Ge (Fd-3m) with O on 0.781% of the Ge sites (3.4×10²⁰ cm⁻³), periodic array of neutral dopants, at the undoped r2SCAN lattice, site symmetry mm2, no spin-orbit coupling, conduction band edge taken at L
functional: DFT-r2SCAN
remark: not checked against measurements; another form is close in energy, and other methods may prefer it; its carriers are neither clearly free nor bound; the valence band edge is ill-defined
shift on doping of the fourth-lowest level into which the valence band edge splits: 0.327 eV
spectral weight of the fourth-lowest level into which the valence band edge splits: 15 %